Simulation summary

[r²SCAN] CaSe₂O₅ [No. 61]: modulus of rigidity (G) = 25.1 GPa, tensile modulus = 60.2 GPa, Poisson's ratio = 0.20, theoretical density = 3.82 g/cm3, bulk modulus = 32.4 GPa, universal anisotropic index = 0.56
[r²SCAN] Nb₇Rh [No. 166]: modulus of rigidity (G) = 64.0 GPa, tensile modulus = 173 GPa, Poisson's ratio = 0.35, theoretical density = 8.99 g/cm3, bulk modulus = 190 GPa, universal anisotropic index = 0.20
[r2SCAN+rVV10] In₄Ga₂Bi₃ [No. 2]: modulus of rigidity (G) = 5.9 GPa, tensile modulus = 16.8 GPa, Poisson's ratio = 0.42, theoretical density = 8.40 g/cm3, bulk modulus = 33.1 GPa, universal anisotropic index = 5.1
[r²SCAN] CrRu [No. 65]: modulus of rigidity (G) = 97.1 GPa, tensile modulus = 251 GPa, Poisson's ratio = 0.29, theoretical density = 9.78 g/cm3, bulk modulus = 200 GPa, universal anisotropic index = 1.1
[r²SCAN] Cu₂CdO₄ [No. 88]: modulus of rigidity (G) = 56.4 GPa, tensile modulus = 150 GPa, Poisson's ratio = 0.33, theoretical density = 6.75 g/cm3, bulk modulus = 144 GPa, universal anisotropic index = 0.90
[r2SCAN+rVV10] Sn₄Sb₃ [No. 166]: modulus of rigidity (G) = 29.8 GPa, tensile modulus = 74.2 GPa, Poisson's ratio = 0.24, theoretical density = 6.87 g/cm3, bulk modulus = 48.3 GPa, universal anisotropic index = 0.72
[r²SCAN] SrPdCuP₂ [No. 119]: modulus of rigidity (G) = 54.6 GPa, tensile modulus = 139 GPa, Poisson's ratio = 0.27, theoretical density = 6.20 g/cm3, bulk modulus = 102 GPa, universal anisotropic index = 0.25
[r²SCAN] La2MgNi3Ga4 [P-4m2]: modulus of rigidity (G) = 29.9 GPa, tensile modulus = 80.6 GPa, Poisson's ratio = 0.35, theoretical density = 6.77 g/cm3, bulk modulus = 89.9 GPa, universal anisotropic index = 0.87
[r²SCAN] Ti₅FeSb₃ [No. 193]: modulus of rigidity (G) = 56.9 GPa, tensile modulus = 148 GPa, Poisson's ratio = 0.30, theoretical density = 6.94 g/cm3, bulk modulus = 122 GPa, universal anisotropic index = 0.60
[r²SCAN] Sc₃RuB₇ [No. 63]: modulus of rigidity (G) = 186 GPa, tensile modulus = 428 GPa, Poisson's ratio = 0.15, theoretical density = 4.63 g/cm3, bulk modulus = 203 GPa, universal anisotropic index = 0.06
[r²SCAN] W3PdB3 [Cmcm]: modulus of rigidity (G) = 171 GPa, tensile modulus = 436 GPa, Poisson's ratio = 0.27, theoretical density = 14.8 g/cm3, bulk modulus = 322 GPa, universal anisotropic index = 0.40
[r²SCAN] Hf₃TiC₂Se₂ [No. 156]: modulus of rigidity (G) = 120 GPa, tensile modulus = 291 GPa, Poisson's ratio = 0.21, theoretical density = 10.4 g/cm3, bulk modulus = 167 GPa, universal anisotropic index = 0.05